DFT results

Q: What does r2SCAN give for an O atom (bonded to 2 Ga; to 1 In and 2 Ga without the defect; 2.54 Å from the defect) at interstitial H (charge -1; as a hydroxyl; nearest metals Ga at 2.4 Å, Ga at 2.4 Å, In at 2.6 Å, In at 2.6 Å and Ga at 3.0 Å) in a-In–Ga–Zn–O with cation ratio In:Ga:Zn = 1:3:2 (remark: such values missed their lab check; a learned potential made the glass; it may ionize in a larger cell; metals trap two of the electrons, and in HSE06 such forms are almost never as stable as charge +1)?
A: The C_Q(¹⁷O) is -4.41 MHz and the asymmetry parameter η of the electric field gradient tensor is 0.74.

Task: estimate the ωB97M-V//ωB97X-D3(BJ) result for the gas-phase dissociation C2F5CN⁻ (much stretched) → CF2CF2CN⁻ + F (parent molecule: pentafluoropropionitrile) (remark: not checked against measurements).
Answer: reaction energy for dissociation at 0 K 3.40 eV

Q: What does ωB97M(2)//PBE0-D3(BJ) give for the gas-phase reaction BCl2(NSi2H6) → BCl2 + NSi2H6 (NSi2H6: disilylamido) (remark: not checked against measurements)?
A: The bond dissociation enthalpy at 298 K is 577.8 kJ mol⁻¹.

Q: What does HSE06 give for H in an interstitial position in diamond (carbon) (most stable configuration of each charge state)?
A: The change in charged-state formation energy at E_F = VBM, q = +1, hydrostatic ΔV/V = -1.5% is 151 meV, the change in charged-state formation energy at E_F = VBM, q = +1, hydrostatic ΔV/V = +1.5% is -155 meV, the strain-induced change in formation energy of the defect in charge state +1 with the Fermi level at the valence band maximum, most favourable orientation, (001) biaxial strain of -2% is 483 meV, the strain-induced change in formation energy of the defect in charge state +1 with the Fermi level at the valence band maximum, most favourable orientation, (001) biaxial strain of +2% is -122 meV, the strain-induced shift in formation energy for the lowest-energy defect orientation, uniaxial stress along [110], -1% strain, q = +1, E_F = E_VBM is 94 meV and the strain-induced shift in formation energy for the lowest-energy defect orientation, uniaxial stress along [110], +1% strain, q = +1, E_F = E_VBM is -81 meV.

Task: estimate the r2SCAN result for interstitial H in amorphous InGaZnO4 of low density (5.53 g/cm³) (Fermi level at the conduction band minimum, against ½H2) (remark: a learned potential made the glass; the activation energy is too high, to judge by measurements).
Answer: standard deviation among samples of the sum E_f(most stable site) + long-range E_m, charge +1 0.10 eV

Q: What does PBEsol + Boltzmann transport with a constant mean free path give for La7Pd3 (P63mc) (r2SCAN structure) (remark: the same calculation in r2SCAN missed its lab check)?
A: The apparent Hall density at T = 295 K based on the magnitude of the average R_H is 2.39 ×10²² cm⁻³ and the μ_Hall/ℓ (T = 295 K, MFP ℓ in nm) is 0.857 cm²/(V s).

Task: estimate the r2SCAN+rVV10//rev-vdW-DF2 result for the reaction Cu(acac)2* → Cu(acac)* + acac* on Al-terminated θ-CuAl2(001) precovered with 1.1 acac per nm² (1.83 nm² cell, acac: acetylacetonate) (remark: the same calculation in rev-vdW-DF2 missed its lab check on clean surfaces' barriers; the barrier may be far too high, as the path may not begin at the reactant's lowest pose; the surface itself rearranges; the clean surface's value is doubtful; it binds differently on the clean surface).
Answer: transition-state energy relative to that on the clean surface, both referenced to the gas phase 0.74 eV

Q: What does HISS give for self-trapped holes (a peroxide at charge +2) in amorphous In-Ga oxide (In:Ga = 2:1) (on atoms within a few Å of an O site at the top of the valence band, originally bonded to In at 2.02 Å, In at 2.07 Å, In at 2.14 Å) (remark: a learned potential made the glass; not checked against measurements, and a related check on crystals missed; one site in one model)?
A: The transition level (2+/0) below E_c is 1.86 eV and the transition level (2+/0) above E_v is 1.64 eV.

Task: estimate the HSE06-D3(BJ)//r2SCAN+rVV10 result for the reaction Si2H6(g) → Si2H5* + H* (dissociative adsorption) at the two atoms of one dimer (bare Si and bare Si) on bare Si(001)(2×1) in a four-dimer periodic model (A = 1.18 nm² per surface cell) (remark: r2SCAN+rVV10 missed its lab check on barriers).
Answer: activation barrier from the adsorbed state 0.15 eV, TS energy vs. separated reactants -0.61 eV, backward reaction barrier 2.09 eV and overall reaction barrier, maximum energy rise from any state to a subsequent state 0.15 eV

Q: What does r2SCAN+rVV10 give for Pd_2/TiN(111)-Ti (clean surface, Ti-terminated) (putative global minimum, unreacted with the surface) (remark: this method missed its lab check; the program warned about an electronic state; the slab's magnetism may be an artefact)?
A: The −E_form per atom of the adsorbed cluster, relative to isolated adatoms (positive = stable) is 0.06 eV, the energy to remove one atom from the cluster as an isolated adatom is 0.12 eV and the E_b = (E_slab + n E_atom − E_cluster/slab)/n is 5.07 eV.

Task: estimate the DLPNO-CCSD(T)/CBS//B3LYP-D4 plus ωB97M-V/SMD solvation with no outer waters result for the aqueous equilibrium [Bi(H2O)8]³⁺ + C2H7NO ⇌ [Bi(C2H8NO)(OH)(H2O)5]³⁺ + 2 H2O (ligand, in any protonation state: ethanolamine) (remark: the same calculation in ωB97M-V/SMD missed its lab check; the method's mean absolute error on like measurements is 9.5 log units).
Answer: log K for binding at 25 °C 8.4

Task: estimate the PBEsol result for Li in an interstitial position in zinc-blende boron monophosphide (F-43m, cubic) (q = +1).
Answer: Li–B distance to the 4 nearest B neighbors 2.01 Å, stretching force constant between lithium and each of its 4 nearest boron atoms 4.2 eV/Å², Li–P distance to the 6 nearest P neighbors 2.31 Å and stretching force constant between lithium and each of its 6 nearest phosphorus atoms 3.2 eV/Å²

Task: estimate the rev-vdW-DF2 result for decomposition of adsorbed (CH3)2NNH2 to adsorbed N(CH3)2 and adsorbed NH2 on the W(110) surface (remark: not checked against measurements).
Answer: energy change of the surface reaction, each species adsorbed on its own -2.38 eV

Task: estimate the transition-state theory on rev-vdW-DF2//r2SCAN+rVV10 result for tricarbonyl(trimethylenemethane)ruthenium adsorbed on a full inhibitor layer of acetic acid (bound by AcOH + OH* → C2H3O2* + H2O; 3.4 per nm²) on W native oxide, modeled as a-WO3 with 4.1 OH/nm² (1.46 nm² periodic slab, gas held at 10 Pa) (remark: not checked against measurements; one patch of a glass that a learned potential made; with estimated vibrations).
Answer: log10 of the equilibrium fractional coverage by the intact molecule at 250 °C, ignoring reactions -9.4

Q: What does PBEsol (partly with r2SCAN force constants) + T-matrix and Boltzmann transport give for Fe in an interstitial position in 4H-carborundum (P63mc, hexagonal) (4H phase, 1 × 10^20 cm^-3 of defects with charge +2, ignoring phonon scattering by free carriers) (remark: the same calculation in r2SCAN missed its lab check on dopants that give free carriers; the defect's scattering is probably a little low)?
A: The defect contribution to the mean phonon scattering rate at 2 THz is 0.39 ns⁻¹, the defect contribution to the mean phonon scattering rate at 3 THz is 2.2 ns⁻¹, the defect contribution to the mean phonon scattering rate at 4 THz is 7.5 ns⁻¹, the defect contribution to the mean phonon scattering rate at 6 THz is 45 ns⁻¹, the defect contribution to the mean phonon scattering rate at 8 THz is 130 ns⁻¹ and the defect contribution to the mean phonon scattering rate at 12 THz is 120 ns⁻¹.

Task: estimate the scalar-relativistic LDA result for a pair of neutral Cr and Bi atoms in vacuum (zero of energy at infinitely separated atoms, lowest electronic state obtained) (remark: not checked against measurements).
Answer: interaction energy at a separation of 0.3 Å 10968.0 eV, interaction energy at a separation of 0.35 Å 7269.6 eV, interaction energy at a separation of 0.4 Å 4967.5 eV, interaction energy at a separation of 0.45 Å 3518.3 eV, interaction energy at a separation of 0.5 Å 2559.2 eV and interaction energy at a separation of 0.6 Å 1399.1 eV

Q: What does HSE06 on r2SCAN geometries give for the extrinsic stacking fault (ESF) on (111) in GaAs (gallium monoarsenide) (F-43m, cubic) (with a periodicity of 52 Å) (remark: a shift away from the gap comes only from the repetition; may be wrong, to judge by measurements)?
A: The calculated narrowing of the energy gap E_g is 0.007 eV, the ΔE_v relative to the perfect crystal is 0.018 eV and the conduction band offset relative to the perfect crystal (positive upward) is 0.011 eV.

Q: What does transition-state theory on ωB97M-V//r2SCAN+rVV10 give for Mo(CO)6 adsorbed on a full inhibitor layer of 1,2,4-triazole (bound by triazole + OH* → C2H2N3* + H2O; 2.7 per nm²), less one molecule per cell, on a-Al2O3 with an OH site density of 7.2 sites/nm² (A = 1.11 nm² per cell) (remark: not checked against measurements; one patch of a glass that a learned potential made; the slab has a lower form; with estimated vibrations)?
A: The Arrhenius E_des for intact molecular desorption at 250 °C is 0.57 eV, the log10 of the rate coefficient for molecular desorption in s⁻¹ at 150 °C is 9.6, the log10 of the rate coefficient for molecular desorption in s⁻¹ at 250 °C is 10.9 and the log10 of the rate coefficient for molecular desorption in s⁻¹ at 350 °C is 11.8.

Task: estimate the PBEsol result for La–Ga co-doped polar o-phase Hf0.5Zr0.5O2 (Pca2_1) with La on 3.12% and Ga on 3.12% of cation sites, compensated by vacancies on 1.56% of O sites (zero external stress, random alloy modelled by one Hf15Zr15LaGaO63 SQS) (remark: not checked against measurements).
Answer: a lattice parameter 5.245 Å, b lattice parameter 5.028 Å and c lattice parameter 5.079 Å

Q: What does PBEsol on r2SCAN geometries give for substitutional Pt on the Ta site in amorphous TaN (avg. over sites) (remark: not checked against measurements; a learned potential made the glass; some hops don't start from their lowest state; some hops end in hardly any well; sites were chosen for an easy hop of the host's atom)?
A: The energy barrier for hopping into an adjacent Ta vacancy is 0.67 eV.

Q: What does HSE06 give for substitutional Cu on the Hf site in HfZrO4 (hafnium zirconate) (Pc, monoclinic) (polar orthorhombic phase, Hf and Zr in alternate (001) planes, charge -1, spin 1, about C1 symmetry, nucleus: O with 1 Cu at 1.93 Å and 2 Zr at 2.04 to 2.16 Å, 1.93 Å from the atom with the most spin)?
A: The smallest-magnitude principal value of the ¹⁷O hyperfine tensor is -7.66 MHz, the ¹⁷O principal hyperfine coupling constant (middle by magnitude) is -8.08 MHz, the largest-magnitude principal value of the ¹⁷O hyperfine tensor is -75.3 MHz and the core contribution to the ¹⁷O Fermi contact term is 18.6 MHz.

Task: estimate the rev-vdW-DF2//r2SCAN+rVV10 result for the reaction [C6H6N]* + MoCl5 → Cl* + [C6H6N]MoCl4 at a full inhibitor layer of aniline (bound by aniline + OH* → C6H6N* + H2O; 4.2 per nm²), less one molecule per cell, on Cu2O(100) model of the Cu native oxide, with 5.6 bridging OH sites per nm² (A = 1.43 nm² per cell) (remark: not checked against measurements).
Answer: reaction energy to the adsorbed products, relative to the separated reactants -0.49 eV and overall reaction energy, separated reactants to separated products -0.43 eV

Q: What does HSE06 on r2SCAN geometries give for an O atom (bonded to 2 Ga and 1 Zn; 2.25 Å from the defect) at an O vacancy (charge +2; the missing O was bonded to 2 Ga and 2 Zn; nearest metals Ga at 1.8 Å, Ga at 2.4 Å, Zn at 2.5 Å, Zn at 2.8 Å and Zn at 2.8 Å) in amorphous Ga-Zn-O with Ga:Zn = 1:1 (remark: such values missed their lab check; a learned potential made the glass; includes a lasting rearrangement of the glass)?
A: The C_Q(¹⁷O) is 6.76 MHz.

Q: What does r2SCAN give for the 4H polytype of SiC (P6₃mc) with boron substituted for 2.08% of its silicon atoms (1.0×10²¹ dopants per cm³) (periodic supercell, dopant charge state q = 0, h site next to 4 C, undoped r2SCAN cell parameters, site point group 3m, SOC not included) (remark: not checked against measurements; another form is close in energy, and other methods may prefer it)?
A: The dopant-induced shift of the lowest CBM sublevel is 0.073 eV, the Bloch spectral weight of the lowest-lying level of the split CB edge is 92 %, the change in energy on doping of the second-lowest level arising from the conduction band edge splitting is 0.249 eV and the unfolding weight of the second CBM sublevel in order of increasing energy is 8 %.